First-principles data

[r²SCAN] Al2Sn4Sr3 [C2/m]: shear modulus = 24 GPa, Young's modulus = 61 GPa
[r²SCAN+rVV10] InLiMgO3 [Imm2]: shear modulus = 91 GPa, Young's modulus = 224 GPa
[r²SCAN] Ba3Ir2O9 [R-3m]: shear modulus = 55 GPa, Young's modulus = 140 GPa
[r²SCAN] Pt6Cd2B [Fm-3m]: shear modulus = 48 GPa, Young's modulus = 134 GPa
[r²SCAN] NaZn2GaTe4 [I-42m]: shear modulus = 13 GPa, Young's modulus = 36 GPa
[r²SCAN] Ca4NZn2 [I41/amd]: shear modulus = 26 GPa, Young's modulus = 65 GPa
[r²SCAN+rVV10] cubic magnesium germanide: shear modulus = 50 GPa, Young's modulus = 116 GPa; vs lab value: shear modulus 46.8 GPa (Voigt average from measured stiffnesses)
[r²SCAN] CsCl-type InNi: shear modulus = 46 GPa, Young's modulus = 124 GPa
[r²SCAN] AlN2Zr3 [P63/mmc]: shear modulus = 123 GPa, Young's modulus = 300 GPa
[r²SCAN+rVV10] MgZnSnO4 [Imma]: shear modulus = 75 GPa, Young's modulus = 195 GPa
[r²SCAN+rVV10] Ca2P2Se6 [P21/c]: shear modulus = 20 GPa, Young's modulus = 50 GPa
[r²SCAN] CuRhS4Sn [Imma]: shear modulus = 48 GPa, Young's modulus = 124 GPa